Computed values

At the r2SCAN level, Sc3Rh2Ga4 [C2/m] shows an elastic tensor component C46 of -9.3 GPa.
According to r2SCAN, Ti3Fe4Al [#123] has an imaginary dielectric function ε_2 (interband only) at 3 eV of 29 and an imaginary dielectric function ε_2 (interband only) at 5 eV of 12.
According to r2SCAN, Cr2Rh3Zn [#47] has a mean Cr Bader volume of 10.1 Å^3, a mean Rh Bader volume of 16.6 Å^3 and a mean Zn Bader volume of 11.1 Å^3.
At the r2SCAN level, CaLa [#164] shows a Re(ε) at 633 nm of -7.9 and an optical dielectric constant (imaginary part, 633 nm) of 17.
At the r2SCAN level, Ca2YHfAs4 [P2/m] shows a L* value of 67, a color coordinate a* of -4, a CIE b* of 8 and a C* of 9.
According to r2SCAN, TiPt3Ga [C2/c] has a free-carrier plasma energy without interband screening of 3.56 eV, a minimum Drude plasma frequency over polarization directions of 2.47 eV, a first (lowest) plasmon energy of 13.45 eV, a total solar absorptance of an opaque surface of 43 %, a visible light transmittance of a 10 nm film of 18 % and a spectral extent of optical hyperbolicity of 0.00 eV.
At the r2SCAN+U level, Ca2RhPuO6 [#14] shows a Pu spin moment magnitude (with SOC) of 2.69 μ_B and a net spin magnetic moment including spin–orbit interaction of 2.86 μB per formula unit.
At the r2SCAN level, SrLa2Au3 [P4/mmm] shows an imaginary dielectric function ε_2 (interband only) at 0.5 eV of 53, an imaginary dielectric function ε_2 (interband only) at 0.75 eV of 39, an imaginary dielectric function ε_2 (interband only) at 1 eV of 27, an imaginary dielectric function ε_2 (interband only) at 1.25 eV of 17, an imaginary dielectric function ε_2 (interband only) at 1.5 eV of 12 and an imaginary dielectric function ε_2 (interband only) at 2 eV of 13.
According to r2SCAN, Hf4InSnB2 [P-6m2] has a per-atom electron population of the occupied Sn(5s) states of 1.4, a Sn 5s-band center vs. E_F (occupied states) of -7.24 eV, a per-atom electron population of the occupied Sn(5p) states of 2.8, a Sn 5p-band center vs. E_F (occupied states) of -2.58 eV, a per-atom electron population of the occupied B(2p) states of 2.7 and a B 2p-band center vs. E_F (occupied states) of -1.86 eV.
According to r2SCAN, Y2NiSn3 [#8] (remark: metallic, and in good metals electrons carry most of the heat) has a B/G of 2.42, a longitudinal sound velocity of 4.14 km/s, a transverse elastic wave velocity v_t of 2.14 km/s, a mean sound speed of 2.40 km/s, a θ_Debye of 250 K and a minimum lattice thermal conductivity of 0.58 W/m·K.
At the r2SCAN+rVV10 level, LiHCO3 (lithium bicarbonate) [#2] shows a ΔE_hull of 0.0 meV/atom, a cohesive energy of the solid of 5.02 eV atom⁻¹ and a D_calc of 1.98 g/cm3.
According to r2SCAN, Cs4AuSe [I41/amd] has a spectral extent of optical hyperbolicity of 0.00 eV and a mean imaginary part of the interband dielectric function from 800 to 2500 nm of 2.9.
At the HSE06 level, Rb2UTaO6 [Fm-3m] shows a highest U on-site moment magnitude within atom-centered spheres of 0.90 μ_B.
According to r2SCAN, NbW2B4 [#71] has a mean imaginary part of the interband dielectric function from 800 to 2500 nm of 61.
According to r2SCAN+rVV10, CaBi2Cu2O4Te2 [#139] has a minimum bismuth–oxygen bond distance d_min of 2.17 Å, a minimum calcium–oxygen bond distance d_min of 2.43 Å and a minimum copper–tellurium bond distance d_min of 2.59 Å.
According to r2SCAN+rVV10, Sr2PaS4 [#55] has a density of states effective mass for electrons of 8.2 m_e, an effective density of states in the conduction band at 300 K of 5.9e+20 cm⁻³, an energy distance to the next-lowest conduction band with the same spin orientation of 0.00 eV, a hole DOS effective mass of 21 m_e, an effective density of states for holes at T = 300 K of 2.5e+21 cm⁻³ and an E(VB) − E(VB−1) in the spin channel of the valence-band maximum of 0.00 eV.